{"compound": "ordered In₀.₂Ga₀.₈As₀.₈P₀.₂", "space_group": "Imm2, no. 44", "method": "TASK", "hole eff. mass (directional harmonic avg.) [m0]": 0.171}
{"compound": "TiNa₃F₇", "space_group": "R3m, no. 160", "method": "DFT (PBEsol)", "remark": "doubtful", "hole eff. mass (directional harmonic avg.) [m0]": 3.858}
{"compound": "YAcRb₂Te₃S", "space_group": "Pm, no. 6", "method": "TM", "hole eff. mass (directional harmonic avg.) [m0]": 0.465, "ΔH_mix relative to Rb₂AcYTe₄ (P2/m) and Rb₂AcYS₄ (P2/m) [meV per atom]": 38.92}
{"compound": "Al2AsSb", "space_group": "R3m", "method": "TASK", "hole eff. mass (directional harmonic avg.) [m0]": 0.288}
{"compound": "HfSi₂GeO₈", "space_group": "Cmm2, no. 35", "method": "optPBE-vdW", "hole eff. mass (directional harmonic avg.) [m0]": 1.770}
{"compound": "BeRb₃KP₂", "space_group": "R3m, no. 160", "method": "r2SCAN meta-GGA", "remark": "doubtful", "hole eff. mass (directional harmonic avg.) [m0]": 2.338}
{"compound": "GaYN₂", "space_group": "P4̄m2, no. 115", "method": "DFT (PBEsol)", "hole eff. mass (directional harmonic avg.) [m0]": 1.371, "Hill-averaged shear modulus GH [GPa]": 32.55, "Young's modulus (Voigt–Reuss–Hill average) [GPa]": 90.53, "elastic constant C11 [GPa]": 226.3, "elastic constant C12 [GPa]": 68.63}
{"compound": "Sr2In2Si2PN5", "space_group": "P1", "method": "r2SCAN meta-GGA", "hole eff. mass (directional harmonic avg.) [m0]": 1.668}
{"compound": "CuNa₅Sb₂", "space_group": "R3̄m, no. 166", "method": "DFT (PBEsol)", "hole eff. mass (directional harmonic avg.) [m0]": 0.422, "Hill-averaged shear modulus GH [GPa]": 6.53, "Young's modulus (Voigt–Reuss–Hill average) [GPa]": 17.93, "elastic constant C11 [GPa]": 45.11, "elastic constant C12 [GPa]": 19.96}
{"compound": "CsCP", "space_group": "R3m, no. 160", "method": "TM", "hole eff. mass (directional harmonic avg.) [m0]": 1.784}
{"compound": "Cd3PbSe4", "space_group": "R3m", "method": "r2SCAN meta-GGA", "hole eff. mass (directional harmonic avg.) [m0]": 0.799}
{"compound": "AlGaS₂Se", "space_group": "Cm, no. 8", "method": "rVV10", "hole eff. mass (directional harmonic avg.) [m0]": 1.025, "Hill-averaged shear modulus GH [GPa]": 22.12, "Young's modulus (Voigt–Reuss–Hill average) [GPa]": 55.17, "νH": 0.247, "vL (polycrystal) [km s⁻¹]": 4.391}
{"compound": "ordered Ge₀.₉Si₀.₁", "space_group": "I4̄, no. 82", "method": "DFT-LDA", "hole eff. mass (directional harmonic avg.) [m0]": 0.074, "Hill-averaged shear modulus GH [GPa]": 56.38, "Young's modulus (Voigt–Reuss–Hill average) [GPa]": 135.4, "elastic constant C11 [GPa]": 141.2, "elastic constant C12 [GPa]": 37.73, "elastic constant C13 [GPa]": 47.13}
{"compound": "ZnBeTe₂", "space_group": "Pmn2₁, no. 31", "method": "WC", "hole eff. mass (directional harmonic avg.) [m0]": 0.284}
{"compound": "SnRbSb", "space_group": "R3m, no. 160", "method": "r2SCAN meta-GGA", "hole eff. mass (directional harmonic avg.) [m0]": 0.280}
{"compound": "MgPb3Sn2Te6", "space_group": "C2/m", "method": "r2SCAN+rVV10", "hole eff. mass (directional harmonic avg.) [m0]": 0.126}
{"compound": "Li2N3Br", "space_group": "P4/mbm", "method": "revTPSS", "remark": "doubtful", "hole eff. mass (directional harmonic avg.) [m0]": 0.946}
{"compound": "AgLaNa₂I₆", "space_group": "P3̄m1, no. 164", "method": "DFT (PBEsol)", "remark": "doubtful", "hole eff. mass (directional harmonic avg.) [m0]": 3.174}
{"compound": "InYSTe", "space_group": "R3m, no. 160", "method": "DFT (PBEsol)", "hole eff. mass (directional harmonic avg.) [m0]": 0.231, "Hill-averaged shear modulus GH [GPa]": 16.64, "Young's modulus (Voigt–Reuss–Hill average) [GPa]": 42.93, "elastic constant C11 [GPa]": 61.97, "elastic constant C12 [GPa]": 22.56}
{"compound": "ordered Sc₀.₂₅Ga₀.₅Al₀.₂₅N", "space_group": "P3m1, no. 156", "method": "OFR2", "hole eff. mass (directional harmonic avg.) [m0]": 0.577}
{"compound": "Fr3CsPt2H4", "space_group": "Amm2", "method": "r2SCAN meta-GGA", "remark": "doubtful", "hole eff. mass (directional harmonic avg.) [m0]": 1.250}
{"compound": "AgSr2LaSe4", "space_group": "P2/m", "method": "DFT (PBEsol)", "hole eff. mass (directional harmonic avg.) [m0]": 0.519, "Hill-averaged shear modulus GH [GPa]": 22.44, "Young's modulus (Voigt–Reuss–Hill average) [GPa]": 58.92, "νH": 0.313, "vL (polycrystal) [km s⁻¹]": 3.854}
{"compound": "ordered Hg₀.₂Zn₀.₈S₀.₂Se₀.₈", "space_group": "I4̄m2, no. 119", "method": "r2SCAN+rVV10", "hole eff. mass (directional harmonic avg.) [m0]": 0.274}
{"compound": "SnOsNbLi", "space_group": "F4̄3m, no. 216", "method": "N12", "hole eff. mass (directional harmonic avg.) [m0]": 0.494, "Hill-averaged shear modulus GH [GPa]": 91.24, "Young's modulus (Voigt–Reuss–Hill average) [GPa]": 234.9, "elastic constant C11 [GPa]": 269.5, "elastic constant C12 [GPa]": 141.3}
{"compound": "YbRb₂Cl₄", "space_group": "I4/mmm, no. 139", "method": "AM05", "remark": "4f levels left out", "hole eff. mass (directional harmonic avg.) [m0]": 2.677}
{"compound": "ordered Ba₀.₈Sr₀.₂Te", "space_group": "I4/mmm, no. 139", "method": "rev-vdW-DF2", "hole eff. mass (directional harmonic avg.) [m0]": 0.281}
{"compound": "Al₂S₂Te", "space_group": "I4₁md, no. 109", "method": "DFT-LDA", "remark": "doubtful", "hole eff. mass (directional harmonic avg.) [m0]": 1.684}
{"compound": "Zn₃PbSe₂Te₂", "space_group": "R3m, no. 160", "method": "SCAN+rVV10", "hole eff. mass (directional harmonic avg.) [m0]": 0.376}
{"compound": "TiSi₅C₆", "space_group": "P3m1, no. 156", "method": "MVS", "hole eff. mass (directional harmonic avg.) [m0]": 0.849}
{"compound": "LuLa₃S₄TeSe", "space_group": "P1, no. 1", "method": "r2SCAN meta-GGA", "remark": "doubtful", "hole eff. mass (directional harmonic avg.) [m0]": 1.217}
{"compound": "AgLiTe", "space_group": "Cmme, no. 67", "method": "DFT (PBEsol)", "hole eff. mass (directional harmonic avg.) [m0]": 0.486}
{"compound": "ordered KNa₀.₅Li₀.₅Te₀.₂₅Se₀.₇₅", "space_group": "Fmm2, no. 42", "method": "AK13", "remark": "doubtful", "hole eff. mass (directional harmonic avg.) [m0]": 2.001}